Computed values

According to GGA-PBEsol, Mg-Si co-doped h-BN-like AlN (8.33% Mg, 8.33% Si of cation sites), constrained to be planar (pinned to the wurtzite polymorph's (0001) surface mesh, biaxial in-plane strain of -1%, cation disorder from a single Al40Mg4Si4N48 SQS) (remark: not checked against measurements) has a lattice parameter a of 3.087 Å and a cell length c of 4.468 Å.
According to CCSD(T)//ωB97X-D3(BJ), the gas-phase dissociative ionization e⁻ + BCl2(NHtBu) → BCl(NHtBu)⁺ + Cl + 2 e⁻ (remark: not checked against measurements) has a thermochemical threshold at 0 K of 11.38 eV.
At the BEEF-vdW on rev-vdW-DF2 geometries level, an ordered monolayer of the phosphonic acid C10H6F17O3P (R-PO(OH)2 → RPO3H* + H*, R = 1H,1H,2H,2H-perfluorodecyl, H* on a surface anion) on unmodified GaN (10-10) surface (2.43 molecules/nm², 2 per cell) (remark: not checked against measurements; protons moved, so the layer isn't quite the equation's product) shows a per-molecule reaction energy ΔE_r (from the uncoated surface and gaseous reactant, ΔE_r < 0 favorable) of -5.53 eV.
According to rev-vdW-DF2, the band of the scissor of NH2 bonded to Si (one mode per cell) at the reacting site before the step N-H* + SiCl4 → N-SiCl3* + HCl on (0001)-oriented β-Si3N4 with 6.0 NH2 and 6.0 NH surface species per nm² (simulation cell of 1.5 nm²) (remark: not checked against measurements) has an integrated IR absorption intensity per cell, polarised along the surface normal of 28 km/mol.
At the r2SCAN meta-GGA level, an O atom (bonded to 2 In and 1 Ga; 3.10 Å from the defect) at an O vacancy (charge +2; the missing O was bonded to 3 Ga; nearest metals Ga at 2.0 Å, Ga at 2.2 Å, Ga at 2.3 Å, Ga at 3.2 Å and In at 3.5 Å) in a-InGaO (In:Ga = 1:1) (remark: not checked against measurements; a learned potential made the glass; without the cell's charged background, about 0.2 eV higher per unit of positive charge; with the core hole its sign may differ) shows an O 1s XPS binding energy shift (initial-state approximation) referenced to the mean of all O sites in the defect-free film of -0.15 eV and an O 1s binding energy shift in the initial-state approximation, relative to the same atom without the defect of -0.09 eV.
According to HSE06 hybrid DFT, Tc on Hf's site in monoclinic HfO2 in P21/c (charge -1, spin 1, about C1 symmetry, nucleus: O with 3 Hf at 2.12 to 2.23 Å and 1 Tc at 2.23 Å, 2.23 Å from the atom with the most spin) has a ¹⁷O HFC principal value A_ii (lowest in magnitude) of -4.12 MHz, a ¹⁷O HFC principal value A_ii (second largest in magnitude) of -5.13 MHz, a ¹⁷O A-tensor eigenvalue of largest magnitude of -10.4 MHz and a core contribution to the ¹⁷O Fermi contact term of 0.95 MHz.
At the harmonic transition-state theory on RPBE//rev-vdW-DF2 level, the reaction Hf(MeCp)2N* + H* → Hf(MeCp)N* + MeCpH* on Hf/N-terminated HfN(100) (MeCpH: 1-methylcyclopentadiene) (remark: the saddle is only one stage's, and another may be higher; the barrier may be far too high, as the path may not begin at the reactant's lowest pose; DFT didn't follow the whole path) shows a log10 k_b (s⁻¹ per site, unit coverages) at 300 °C of 3.1.
At the r2SCAN with a full core hole level, an O atom (neighbours Ga at 1.95 Å (which has 5 O), Ga at 1.97 Å (5 O), Ga at 2.09 Å (5 O), Zn at 2.21 Å (5 O)) in amorphous Ga-Zn oxide (Ga:Zn = 5:1) (defect-free, quenched sample 1, 1 eV broadening, energy scale calibrated to ZnO's measured peak) (remark: not checked against measurements; a learned potential made the glass) shows a σ_peak (O K-edge absorption, 1st of 2 peaks) of 1.20 Mb and an O K-edge XAS peak cross-section (peak 2 of 2) of 0.85 Mb.
At the RPBE//rev-vdW-DF2 level, the reaction Ir(cod)(Cp)* → Ir(cod)* + (Cp)* on Ir(111) precovered with 1.2 (Cp) per nm² (1.61 nm² cell, cod: 1,5-cyclooctadiene) (remark: DFT didn't follow the whole path; the reactant is unbound in this method, so this means little) shows a forward activation barrier from the adsorbed reactant of 1.38 eV.
According to PBEsol ΔSCF on r2SCAN+rVV10 geometries, a surface Al atom (bonded to 5 O; 3.6 Å below the adsorbate-free surface's top heavy atom) beside intact adsorbed Ti(OiPr)4 on amorphous Al2O3 with 7.2 OH per nm² (coverage 0.45 per nm²) (remark: its lab check passed, but had no case like this; one small patch, and a learned potential made the glass; the surface is metastable, as it has a lower form; a bond of the surface opens) has an Al 2p3/2 binding energy shift relative to the substrate peak of 0.11 eV.
According to r2SCAN on HSE06 geometries, the tungsten-lanthanum pair (WHf–LaHf) in ZrHfO4 in Pc, #7 (polar orthorhombic phase, Hf and Zr in alternate (001) planes, charge -2, spin 3/2, about C1 symmetry, nucleus: O with 1 W at 2.08 Å, 2 Zr at 2.10 to 2.14 Å and 1 La at 2.29 Å, 2.08 Å from the atom with the most spin) (remark: in a test radical the isotropic part was over 25% off the all-electron value) has an isotropic part of the ¹⁷O hyperfine tensor of -1.66 MHz and an anisotropic part b of the ¹⁷O hyperfine interaction (A∥ = a_iso + 2b) of 1.34 MHz.
At the CCSD(T)//ωB97X-D3(BJ) level, the protonolysis reaction GeH4(g) + (CH3)2NNH2(g) → GeH3NHN(CH3)2(g) + H2(g) (remark: the same calculation in ωB97M-V missed its lab check on activation energies; its basis overbinds saddles with such heavy atoms, so the barrier is probably too low) shows an enthalpy of the singlet transition state relative to the separated reactants at 298 K of 206.1 kJ/mol.